formula & space group & system & method & remark & result \\
\hline
tetragonal O8 Si1 Zr3 & I$\bar{4}$2m & (103) face & DFT-r2SCAN & - & E$_{surf}$ 1.52 J/m2 \\
triclinic Ba9 Ca3 Fe8 La4 O30 & P1 & - & r2SCAN+U & - & ρ$_{calc}$ 5.71 g cm⁻³; energy relative to competing phases -2 meV per atom \\
cubic Al3 Fe2 Si1 & Fd$\bar{3}$m & - & DFT-r2SCAN & - & ρ$_{calc}$ 4.75 g cm⁻³; energy relative to competing phases 8 meV per atom; crystal binding energy relative to isolated atoms 4.38 eV per atom; N(E$_F$) 0.32 per eV per atom \\
monoclinic Cu3 Li1 S7 Si2 Zn1 & Cc & (010) face, slab: large & the study of adsorption in HSE06+D4 (starting from r2SCAN's structures) & at this coverage & H adsorption energy (HSE06+D4) -0.04 eV \\
monoclinic As3 Ga7 O18 & P2$_1$/c & - & r2SCAN+rVV10 & - & bulk modulus B$_0$ 227 GPa \\
orthorhombic Mg12 Ni23 O36 V1 & Amm2 & - & r2SCAN+U & - & shear modulus 117 GPa; modulus of elasticity in tension 292 GPa \\
rhombohedral C4 Ta1 Ti2 V3 & R$\bar{3}$m & - & DFT-r2SCAN & - & ρ$_{calc}$ 7.19 g cm⁻³; energy relative to competing phases 13 meV per atom; crystal binding energy relative to isolated atoms 6.94 eV per atom; N(E$_F$) 0.28 per eV per atom \\
orthorhombic C1 Dy1 F1 N2 & Cmcm & - & DFT-r2SCAN & 4f moments left out & net spin moment 0.00 μB/atom \\